Computed values

hydroxylated monoclinic HfO2(-111), with 2.3 terminal OH and 2.3 bridging OH per nm², C atom (bonded to 3 H and Si; C-Si 1.87 Å) of intact adsorbed SiMe2Cl2, coverage 0.76 per nm² by r2SCAN ΔSCF on r2SCAN+rVV10 geometries (remark: not checked against measurements; partly dissociated, with a bond stretched by over 18%; at best metastable, as a reacted form is lower) -> core-level C 1s binding-energy shift (relative to C bonded to 3 H and Si in gaseous SiMe2Cl2) -1.22 eV, initial-state part of the C 1s shift (relative to C bonded to 3 H and Si in gaseous SiMe2Cl2) 0.10 eV, final-state (screening) part of the C 1s shift (relative to C bonded to 3 H and Si in gaseous SiMe2Cl2) -1.32 eV